First-principles data

## C20H16Br2 (P-1), (001) plane strained biaxially by +0.75%
HISS results
calculated band-gap energy: 4.57 eV